Calculated properties

a SrPd5(0001)/GaP(110) stack was studied in r2SCAN+rVV10 with HSE06 band edges (remark: this method failed a lab check: a barrier's change between two metals on one substrate), where its n-type barrier height equals 1.37 eV and its p-type barrier height equals 0.843 eV.
Within r2SCAN+rVV10, the In2Ge2O7(010)/cubic C(111) interface is found to have a shortest distance across the interface of 1.46 Å.
a vertical MgBr2/PdS2 heterostructure of monolayers was studied in r2SCAN+rVV10, where its interlayer binding energy equals 11.3 meV Å⁻², its interface spacing equals 3.38 Å and its interfacial dipole equals -0.128 eV.
Within r2SCAN+rVV10, the hexagonal NbN(10-10)/CuPN2(101) interface, lattice match 2 is found to have a shortest distance across the interface of 1.85 Å and an interfacial dipole of 0.322 eV.
Within r2SCAN+rVV10, P42/mnm IrO2(100) on F-43m AlP(110) is found to have a shortest distance across the interface of 1.68 Å and an interfacial dipole of 0.771 eV.
Within r2SCAN+rVV10, the InAs(110)/cubic C(110) interface is found to have a shortest distance across the interface of 1.99 Å.
GeSe(100) with an AlAs(110) overlayer was studied in r2SCAN+rVV10 with HSE06 band edges, where its band offset VBM(AlAs) − VBM(GeSe) equals -0.527 eV and its band offset CBM(AlAs) − CBM(GeSe) equals 0.121 eV.
Within r2SCAN+rVV10 with HSE06 band edges, a TaS2(0001)/NaTlO2(10-14) stack (remark: this method failed a lab check: a barrier's change between two metals on one substrate) is found to have an n-type barrier height of 1.14 eV and a p-type barrier height of 0.692 eV.